First-principles data

PW6B95-D3(BJ)//ωB97X-D3(BJ) predicts that the protonolysis reaction GeH4(g) + HBr(g) → GeH3Br(g) + H2(g) has a H(products) − H(reactants) at 298 K of -64.5 kJ/mol.